DFT results

1. SrAu2SiS4 (I222): r²SCAN+rVV10 band-gap shift per unit pressure -181 meV/GPa, calculated volume deformation potential of the band gap aV 6.18 eV, calculated change in the smallest direct energy gap per unit volumetric strain 6.17 eV, bulk modulus (K) 34.2 GPa
2. monoclinic VTe2 (C2/m): r²SCAN+rVV10 mass density 6.53 g cm⁻³
3. Gd3Os2O10 (P-1): r2SCAN E_f -2.47 eV/atom
4. C12H8F2N2 (P21/c): r²SCAN+rVV10 calculated Eg^dir 2.15 eV
5. SrIrGa5 (P4/mmm): r2SCAN bulk resistivity times mean free path along the axis where the product is largest 20.1 ×10⁻¹⁶ Ω m²
6. NiRh4Pt4 (I4/mmm): r2SCAN (remark: metallic, and in good metals electrons carry most of the heat) B/G ratio 2.21, longitudinal wave speed cL 4.98 km/s, transverse elastic wave velocity vt 2.65 km/s, average sound velocity 2.96 km/s, Debye temperature TD 363 K, minimum lattice thermal conductivity 0.97 W m⁻¹ K⁻¹
7. Y3Au2Al3 (P-62m): r2SCAN C11 112 GPa, C12 63.3 GPa, C13 77.3 GPa, C33 93.9 GPa, C44 63.7 GPa
8. Ca2CuAs2 (C2/m): r2SCAN calcium 3d density of states at the Fermi energy per eV per calcium atom 0.080, copper 3d density of states at the Fermi energy per eV per copper atom 0.012, arsenic 4s density of states at the Fermi energy per eV per arsenic atom 0.002, arsenic 4p density of states at the Fermi energy per eV per arsenic atom 0.042
9. Cs2AuIF8 (Immm): r2SCAN modulus of rigidity 8.8 GPa, elastic modulus (E) 23.2 GPa, ν 0.32, mass density 5.23 g cm⁻³, bulk modulus (K) 20.2 GPa, universal anisotropy index A^U 0.85
10. HfZrRhCu (F-43m): r2SCAN CIELAB lightness 75, a* (CIELAB colour) -2, b* value 24, chroma (C*ab) 24
11. Au4Ga3Sn (Pmm2): r2SCAN CIELAB lightness 91, a* (CIELAB colour) 0.00, b* value 0.00, chroma (C*ab) 0.00
12. YNi2PaO6 (P21/c): HSE06 calculated Eg^dir 4.22 eV, calculated SOC-corrected band gap 4.14 eV